Simulation summary

[DFT (r2SCAN)] tetragonal TiSb2 (I4/mcm), (101) slab, 10.8-Å-thick slab: D(E) averaged from about 0.2 eV below to about 0.2 eV above EF = 0.526 states/eV per atom
[DFT-PBE] B2 CoFe (Pm-3m), (110) surface, 4.0 Å film: D(E) averaged from about 0.2 eV below to about 0.2 eV above EF = 0.740 states/eV per atom, spin polarisation of the electronic states near the Fermi level = -55.18 %, largest local magnetic moment (spin contribution) = 2.897 Bohr magnetons